LAK with a full core hole on r2SCAN geometries gives an O atom (neighbours Ga at 1.88 Å (which has 4 O), Ga at 2.04 Å (5 O), In at 2.22 Å (6 O), In at 2.49 Å (5 O)) in amorphous InGaZnO₄ cooled from the melt at 270 K/ps (quench 5, defect-free, rearranged to lower energy, 1 eV broadening, energies calibrated to expt. ZnO peak) (remark: such values missed their lab check; a learned potential made the glass) a photon energy at which the O K-edge absorption cross section first reaches 0.25 Mb of 531.97 eV, an E_centroid (O K-edge XAS, 528–548 eV) of 538.47 eV, an E_peak (O K-edge XAS, peak 1 of 2) of 534.2 eV and an O K-edge absorption peak energy (2nd of 2 peaks) of 536.6 eV.